Within r²SCAN, an O atom (bonded to 3 In; 3.28 Å from the defect) at interstitial H (charge +1; as a hydroxyl; nearest metals Zn at 2.5 Å, Zn at 2.5 Å, In at 2.8 Å, Zn at 3.4 Å and In at 3.5 Å) in low-density amorphous InGaZnO4 (5.53 g/cm³) (remark: not checked against measurements; a learned potential made the glass; without the cell's charged background, about 0.2 eV higher per unit of positive charge; with the core hole its sign may differ) is found to have an initial-state contribution to the O 1s binding energy shift from the average over O atoms in the defect-free film of -0.39 eV and an initial-state O 1s core-level shift (CLS) from the same atom's binding energy in the pristine structure of 0.08 eV.